DFT results

Al2ScN3 (P3m1), +1.5% uniaxial strain along [1-100] | HSE03 | computed bandgap 4.09 eV